{"formula": "C6Yb", "sg": "P6_3/mmc", "case": "biaxially strained by -0.75% in the (0001) plane", "xc": "PET-OMat-S (machine-learned potential)", "mean atomic volume [Å³/atom]": 9.9}
{"formula": "cubic rubidium calcium fluoride", "xc": "LDA", "Voigt-Reuss-Hill Poisson ratio ν_VRH": 0.289, "polycrystalline P-wave velocity [km/s]": 5.369, "speed of sound (shear waves, polycrystal) [km/s]": 2.922, "elastic Debye temperature θD [K]": 381.2, "measured": "Poisson's ratio = 0.27 (cubic perovskite, 298 K, Hill average of measured single-crystal elastic constants, ultrasonic pulse), longitudinal speed of sound = 5.028 km/s (perovskite, 298 K, Hill average of measured single-crystal constants, ultrasonic pulse), transverse speed of sound = 2.821 km/s (cubic perovskite, 298 K, isotropic Hill average of measured single-crystal elastic constants, ultrasonic pulse), Debye temperature = 358.7 K (perovskite (cubic), 298 K, from elastic constants, from room-temperature elastic constants, Hill average, ultrasonic pulse)"}
{"formula": "I2OSr2", "sg": "Cmmm", "xc": "SevenNet-0 (machine-learned potential)", "bulk elastic modulus [GPa]": 29}
{"formula": "CoNi3Si4", "sg": "Pm", "case": "at a pressure of 8 GPa", "xc": "PBE", "length of lattice vector a [Å]": 5.224, "lattice parameter b [Å]": 3.118, "c [Å]": 5.693, "crystal density [g/cm³]": 6.221, "nearest-neighbor distance averaged over all atoms [Å]": 2.259}
{"formula": "AlGa3N5PSc2", "sg": "P3", "xc": "LDA", "direction-averaged hole mass mh (harmonic mean) [m_e]": 0.580}
{"formula": "Al2InP3", "sg": "Cm", "xc": "MACE-MPA-0 (machine-learned potential)", "formation enthalpy [eV atom⁻¹]": -0.48}
{"formula": "AsIn3NP", "sg": "P3m1", "case": "biaxially strained by +4.5% in the (0001) plane", "xc": "PET-OMAD-S (machine-learned potential)", "strain energy [meV atom⁻¹]": 33.98, "avg. in-plane stress (+ = tension) [GPa]": 5.080}
{"formula": "AuPdSn8", "sg": "C222", "case": "ε_[010] = +1.5%, uniaxial", "xc": "LDA", "length of lattice vector a [Å]": 6.373, "lattice parameter b [Å]": 11.61, "c [Å]": 6.404, "crystal density [g/cm³]": 8.779, "nearest-neighbor distance averaged over all atoms [Å]": 2.776, "shortest Pd–neighbor distance in the first coordination shell [Å]": 2.768}
{"formula": "titanium dioxide (TiO2)", "sg": "P4_2/nmc", "case": "at a pressure of 16 GPa", "xc": "GFN1-xTB (tight binding)", "remark": "doubtful: it relaxed to a cell whose proportions differ from the given one's by over 8%", "electron effective mass m* [m_e]": 2.71, "measured": "TiO2 (anatase, I41/amd) at ambient pressure: electron mass = 1 m_e (smallest effective mass, slightly oxygen-deficient)"}
{"formula": "Al2NP", "sg": "R3m", "case": "-0.75% biaxial strain in the (0001) plane", "xc": "PBE", "mean atomic volume [Å³/atom]": 15.1}
{"formula": "InB3N3As", "sg": "Pmm2", "xc": "r2SCAN+D3(BJ)", "remark": "doubtful", "direction-averaged hole mass mh (harmonic mean) [m_e]": 0.539}
{"formula": "cesium silver bismuth bromide (Cs2AgBiBr6)", "sg": "P4/mmm", "case": "P4/mmm ordering, 33% unlike pairs", "xc": "PBEsol", "total energy with respect to the Fm-3m-ordered phase [meV atom⁻¹]": 53.03}
{"formula": "Hf2Co21C6", "sg": "Fm-3m", "xc": "PBE", "largest on-site spin moment [μB]": 1.580}
{"formula": "trigonal selenium", "xc": "PBEsol", "remark": "doubtful: it relaxed to a cell whose proportions differ from the given one's by over 8%", "bulk elastic modulus [GPa]": 30, "measured": "bulk modulus = 9.1 GPa (hexagonal, 298 K)"}
{"formula": "BaCuFeO5Y", "sg": "P4mm", "case": "biaxially strained by -1.5% in the (001) plane", "xc": "PBE", "magnetic moment [μB per atom]": 0.50}
{"formula": "Ga4LaRh6Y", "sg": "P6/mmm", "xc": "PET-OMat-S (machine-learned potential)", "single-crystal elastic constant C44 [GPa]": 69.91, "Voigt-Reuss-Hill Poisson ratio ν_VRH": 0.281, "polycrystalline P-wave velocity [km/s]": 5.189, "speed of sound (shear waves, polycrystal) [km/s]": 2.865, "elastic Debye temperature θD [K]": 365.6}